NaICl2 (C2/c), (001)-plane biaxial strain: +1% by WC → total energy per atom referenced to zero strain 0.049 meV/atom, average in-plane stress (σxx + σyy)/2 (tensile > 0) 0.149 GPa
zincblende gallium(III) antimonide (F-43m), sheared by +2.4% between the [001] and [110] axes by rev-vdW-DF2 → total energy per atom referenced to zero strain 1.791 meV/atom, tangential stress 0.845 GPa
3R-molybdenum(IV) selenide, (0001)-plane biaxial strain: +1.2% by r2SCAN+rVV10 → total energy per atom referenced to zero strain 4.002 meV/atom, average in-plane stress (σxx + σyy)/2 (tensile > 0) 2.560 GPa
gallium aluminum phosphide (GaAlP2) (P3m1), ε_[11-20] = +2%, uniaxial by LDA → total energy per atom referenced to zero strain 3.199 meV/atom, uniaxial stress σ (positive in tension) 2.576 GPa
V-Au compound V8Au (I4/mmm), (001)-plane biaxial strain: +2% by PET-OMat-S (machine-learned potential) → total energy per atom referenced to zero strain 7.618 meV/atom, average in-plane stress (σxx + σyy)/2 (tensile > 0) 4.282 GPa
ZrGe2O6 (P-31m), sheared by +2.25% between the [11-20] and [0001] axes by MACE-MPA-0 (machine-learned potential) → total energy per atom referenced to zero strain 2.134 meV/atom, tangential stress 2.804 GPa
LiHg2BSe4 (I-4), -1.5% biaxial strain in the (001) plane by PBEsol → total energy per atom referenced to zero strain 2.171 meV/atom, average in-plane stress (σxx + σyy)/2 (tensile > 0) -1.051 GPa
Ga2S2Te (I41md), (110)-plane biaxial strain: +0.75% by MS0 → total energy per atom referenced to zero strain 0.142 meV/atom, average in-plane stress (σxx + σyy)/2 (tensile > 0) 0.258 GPa
zirconium orthogermanate (Cmmm), +3% (001) biaxial strain, out-of-plane dimension fixed by WC → total energy per atom referenced to zero strain 26.15 meV/atom, average in-plane stress (σxx + σyy)/2 (tensile > 0) 11.84 GPa
coesite (silicon(IV) oxide), (010)-plane biaxial strain: -1% by PBEsol → total energy per atom referenced to zero strain 1.610 meV/atom, average in-plane stress (σxx + σyy)/2 (tensile > 0) -2.248 GPa
face-centered cubic gold, ε_[110] = +3%, uniaxial by MACE-MPA-0 (machine-learned potential) → total energy per atom referenced to zero strain 2.225 meV/atom, uniaxial stress σ (positive in tension) 1.153 GPa
Ir-Pt-Ni compound Ir2PtNi (I-4m2), (001)-plane biaxial strain: +0.75% by PET-OMat-S (machine-learned potential) → total energy per atom referenced to zero strain 1.927 meV/atom, average in-plane stress (σxx + σyy)/2 (tensile > 0) 2.914 GPa